DFT results

| compound | case | method | remark | result |
|---|---|---|---|---|
| Ge segregant at the Σ3 (111)[1-10] STGB in bcc Mo | area per solute atom of 0.69 nm² | PBEsol | only its sign in r2SCAN was checked against measurements | Rice-Wang change in work of separation per solute atom, solute left in its as-cleaved position (negative if embrittling) -0.16 eV |
| Ni at the Rh(111)/β-Si3N4(0001) coincidence interface | solute coverage 1 atom per 1.56 nm², 25:3 coincidence cell, 30° rotation, Si3N4 strained 2% and 2% | r2SCAN | this method missed its lab check; an idealized interface, with no sites tried inside the Si3N4; the host has moments that may be an artifact; includes a transfer of charge that parted faces wouldn't have | Δ(2γ_int) per solute atom in the Rice-Wang model, solute on the Si3N4 fracture surface (negative = embrittling) 0.79 eV; solute-induced change in the work of separation per unit area, with the solute left on the Si3N4 fracture surface 0.08 J/m^2 |
| tantalum atom replacing rhodium at the Σ3 [1-10](112) symmetric tilt grain boundary in RhAl of CsCl type | area per solute atom of 0.87 nm² | PBEsol | not checked against measurements | Rice-Wang change in work of separation per solute atom, solute left in its as-cleaved position (negative if embrittling) 0.66 eV |
| Cu_Si substitutional defect at the coincidence-site interface of tetragonal-phase MoSi2(110) and Ti-terminated TiN(111) | solute coverage 1 atom per 0.71 nm², 4:9 coincidence cell, 0.1° rotation, TiN strained 0.9% and 0.6% | PBEsol | the same calculation in r2SCAN missed its lab check; an idealized interface, with no sites tried inside the TiN; the conductor would break within itself first | Δ(2γ_int) per solute atom in the Rice-Wang model, solute on the MoSi2 fracture surface (negative = embrittling) -0.53 eV |
| Ge at the Cu(111)/β-Si3N4(0001) coincidence interface | solute coverage 1 atom per 0.50 nm², 9:1 coincidence cell, 0° rotation, Si3N4 strained -0.3% and -0.3% | RPBE | the same calculation in r2SCAN missed its lab check; an idealized interface, with no sites tried inside the Si3N4; the conductor would break within itself first; the fracture surfaces are metastable; includes a transfer of charge that parted faces wouldn't have | Δ(2γ_int) per solute atom in the Rice-Wang model, solute on the Si3N4 fracture surface (negative = embrittling) 0.08 eV |
| C at the coincidence interface of Ru(0001) with Ta-terminated WC-type TaN(0001) | one solute atom per 1.01 nm², matched at 16:13 surface cells, rotated by 13.9°, TaN strained by 2.2% and 2.2% | r2SCAN | this method missed its lab check; an idealized interface, with no sites tried inside the TaN; the host has moments that may be an artifact; the conductor would break within itself first | free-surface minus interface segregation energy per solute atom (Rice-Wang, negative = embrittling), with the solute on the Ru fracture surface 0.59 eV; change in work of separation per unit area (solute on the Ru fracture surface) 0.09 J/m^2 |
| S at the Σ3 (111)[1-10] symmetric tilt grain boundary in fcc Ir | one solute atom per 0.77 nm² | RPBE | only its sign in r2SCAN was checked against measurements | Rice-Wang embrittlement energy per solute atom, signed negative for embrittlers and positive for cohesion enhancers, solute at its lowest-energy site on either fracture surface -4.47 eV |
| O at the coincidence interface of Cu(111) with two sheets of graphene | one solute atom per 0.66 nm², matched at 12:13 surface cells, rotated by 16.1°, graphene strained by -1.5% and -1.5% | rev-vdW-DF2 | the same calculation in r2SCAN missed its lab check; an idealized interface, with no sites tried inside the graphene | free-surface minus interface segregation energy per solute atom (Rice-Wang, negative = embrittling), with the solute on the Cu fracture surface -0.14 eV |